Calculated properties

DFT-r2SCAN run on ordered Cd0.25Hg0.75Te [I-42m, tetragonal] finished: wavenumber of the lowest-lying optical phonon at the Brillouin zone centre (negative if imaginary) = 18.05 1/cm
mBEEF run on Mg4TeSe3 [Pm-3m] finished: cell volume per atom = 21.8 A^3/atom
DFT-PBEsol run on PtPdCr6N2 [Fm-3m, cubic] (remark: doubtful: the cells may be in different spin or electronic states, so their differences needn't come from the stated change; without LO-TO splitting) finished: highest-frequency Γ mode without LO–TO splitting = 682 1/cm
AK13 run on Ga2InSb3 [Cmc21, orthorhombic] finished: me* = 0.03 m_e
DFT-r2SCAN run on ordered Mg0.5Zn0.5O [P63mc, hexagonal], at 6 GPa finished: (V − V0)/V0 = -3.847 %
DFT-r2SCAN run on ordered MgZn0.5Cd0.5PtO4 [Imm2, orthorhombic], +1% uniaxial strain along [010] (remark: without LO-TO splitting) finished: highest-frequency Γ mode without LO–TO splitting = 680 1/cm
DFT-PBEsol run on AuAg2 [I4/mmm, tetragonal], on the lattice of Pd2Au finished: wavenumber of the lowest-lying optical phonon at the Brillouin zone centre (negative if imaginary) = 104.5 1/cm
r2SCAN+rVV10 run on germanium(II) sulfide [P3m1, trigonal], +1% biaxial strain in the (0001) plane finished: wavenumber of the lowest-lying optical phonon at the Brillouin zone centre (negative if imaginary) = 240.9 1/cm
AM05 run on Sr2CdO3 [Imm2], +1.6% biaxial strain in the (001) plane finished: cell volume per atom = 16.1 A^3/atom
DFT-r2SCAN run on NiBaO2 [Cmcm, orthorhombic], +3.6% shear strain between [001] and [010] (remark: without LO-TO splitting) finished: highest-frequency Γ mode without LO–TO splitting = 604 1/cm
N12 run on AuNa2KSe2 [Pnnm, orthorhombic] finished: G_VRH = 9.48 GPa, Young's modulus E in the Hill approximation = 24.54 GPa, isotropic Poisson ratio (VRH) = 0.294, speed of sound (longitudinal, polycrystalline) = 2.686 km/s, polycrystalline shear wave velocity = 1.450 km/s
DFT-PBEsol run on BiPb2Sr [P4/mmm, tetragonal], -0.8% biaxial strain in the (110) plane finished: calculated Eg = 0.00 eV
DFT-r2SCAN run on Ga3Zr4Si5 [Cm, monoclinic] (remark: without LO-TO splitting) finished: highest-frequency Γ mode without LO–TO splitting = 374 1/cm
PET-OMAD-S (machine-learned potential) run on Al2GaPSb2 [P3m1, trigonal], +3.6% biaxial strain in the (0001) plane finished: cell volume per atom = 27.4 A^3/atom
DFT-r2SCAN run on In4BAs2PSb2 [Cm] (remark: without LO-TO splitting) finished: highest-frequency Γ mode without LO–TO splitting = 568 1/cm
DFT-PBEsol run on B5N4P [I-4m2, tetragonal] finished: ΘD (elastic) = 1589 K
vdW-DF3-opt2 run on RhSrP [P63/mmc, hexagonal] finished: cell volume per atom = 21.2 A^3/atom
DFT-r2SCAN run on Zn5MgS3Se3 [P3m1, trigonal] finished: harmonic mean of the directional hole effective masses = 0.418 m_e
DFT-HSE06 run on SnPt2Sc [P4/mmm, tetragonal] (remark: without LO-TO splitting) finished: highest-frequency Γ mode without LO–TO splitting = 217 1/cm
rev-vdW-DF2 run on Y2AgSn [Fm-3m] finished: density of states within about 0.2 eV of the Fermi energy = 0.937 states/eV per atom, average electron speed at the Fermi level = 2.437 10⁵ m/s
DFT-PBEsol run on Cs2LiInI4 [P2/m] finished: bulk modulus = 14 GPa
MACE-MPA-0 (machine-learned potential) run on BeCdSn2SbAs3 [Cm] finished: formation enthalpy = -0.10 eV per atom
DFT (LDA) run on Al3Au5 [P4/mmm, tetragonal] finished: density of states within about 0.2 eV of the Fermi energy = 0.263 states/eV per atom
HISS run on ScZnS2 [R-3m, rhombohedral] finished: density of states within about 0.2 eV of the Fermi energy = 0.395 states/eV per atom, average electron speed at the Fermi level = 4.150 10⁵ m/s, G_VRH = 42.25 GPa, Young's modulus E in the Hill approximation = 104.6 GPa, stiffness matrix element C11 = 136.8 GPa, stiffness matrix element C12 = 41.83 GPa
DFT-HSE06 run on ordered BeZnTe0.5S1.5 [Cm, monoclinic] finished: calculated Eg = 3.02 eV
DFT-r2SCAN run on 4H-carborundum [P63mc, hexagonal], at 5 GPa finished: (V − V0)/V0 = -2.088 %
DFT-r2SCAN run on PtY2Ge [Amm2, orthorhombic] finished: cell volume per atom = 22.7 A^3/atom
SG4 run on ordered BeCdSe1.5Te0.5 [Pm, monoclinic] finished: me* = 0.12 m_e
DFT-r2SCAN run on AlZr6C [R-3, rhombohedral], on the lattice of Zr6AlO finished: ab-plane electron-phonon resistivity at 300 K = 133.4 micro-ohm cm, ρc (phonon-limited, 300 K) = 102.3 micro-ohm cm, electron-phonon coupling strength λ = 0.745, electron MFP at 300 K = 1.586 nm
DFT-r2SCAN run on V2Ni [Fmmm] finished: density ρ = 7.327 g/cc, mean distance to the closest neighbouring atom = 2.489 angstrom, lattice parameter a = 3.233 angstrom, b-axis lattice constant = 3.843 angstrom, cell parameter along the c axis = 11.72 angstrom, avg. NN distance at the V site (12 neighbors) = 2.611 angstrom
r2SCAN+D3(BJ)-ATM run on Ba2RuInO6 [Fm-3m], +0.5% biaxial strain in the (111) plane (remark: not the ground state) finished: magnetization M = 0.30 μB/atom
DFT-PBEsol run on ordered Cd0.8Mg0.2Te [I-4m2, tetragonal] finished: ΘD (elastic) = 163.2 K